Crystal & System & Functional & Remark & avg. Bader charge (bonded Si neighbors, pre-kick) [e] \\
\hline
surface formed when 8.5 F atoms per nm² are added to clean Si(100) with p(2×2) dimer buckling & recoil ejection of F from the surface, T = 0 K, cell area A = 1.18 nm², outward recoil ⊥ surface, outermost F bound to 1 surface Si & r2SCAN & Bader's method divides the host's own bonds unreliably & 0.86 \\